Computed values

| Formula | Case | Theory | Remark | Result |
|---|---|---|---|---|
| alpha-quartz SiO$_2$ | Mg-N pair (Mg$_{\mathrm{Si}}$–N$_{\mathrm{O}}$), charge +2, spin 1/2, about C1 symmetry, nucleus: O with 2 Si at 1.60 to 1.63 Å, 3.7 Å from the atom with the most spin | DD-PBE0 on HSE06 geometries | - | ¹⁷O hyperfine coupling (A$_{xx}$ + A$_{yy}$ + A$_{zz}$)/3 -1.82 MHz; electron–nuclear dipolar coupling constant T for ¹⁷O (A∥ = A$_{iso}$ + 2T) -0.42 MHz; electric quadrupole interaction constant eQV_zz/h of O-17 -5.63 MHz; spin-up minus spin-down electron count in the atom's Voronoi cell 0.001 electrons |
| a-HfO$_2$ with a surface OH coverage of 6.7 per nm² | reaction O-H* + Hf(NMe2)4 → O-Hf(NMe2)3* + HNMe2 (Hf(NMe2)4 = tetrakis(dimethylamido)hafnium) at a full inhibitor layer of methanesulfonic acid (bound by MeSO3H + OH* → CH3SO3* + H2O; 4.2 per nm²), less one molecule per cell,, lateral cell area: 1.19 nm² | HSE06-D3(BJ)//r2SCAN+rVV10 | not checked against measurements; one patch of a glass that a learned potential made; the reference layer relaxed to a lower form; the separated products may be too high | energy of the separated products relative to the separated reactants -0.96 eV |
| amorphous InGaZnO$_4$ quenched at 270 K/ps | In atom (bonded to 6 O; 2.73 Å from the defect) at interstitial H (charge +1; as a hydroxyl; nearest metals Ga at 2.4 Å, Zn at 2.6 Å, Ga at 2.6 Å, In at 2.7 Å and In at 2.7 Å) | r²SCAN | such values missed their lab check, which had only other elements; a learned potential made the glass; the sign means little, as η is near 1 | quadrupole coupling constant C_Q of ¹¹⁵In -216 MHz; η$_Q$ 1 |
| clean Ru(0001) | C atom (in C13H17HfO; bonded to H, 2 C and Hf, and to Ru of the surface; one of 2 alike) of reacted Hf(MeCp)2Me(OMe) (split into C13H17HfO (on Ru) and CH3 (on Ru)), θ = 0.63 nm⁻² | PBEsol ΔSCF on r2SCAN+rVV10 geometries | its lab check passed, but had no case like this; other products may be lower | C 1s binding energy (referenced to the Fermi level, calibrated to one measured line) 284.56 eV |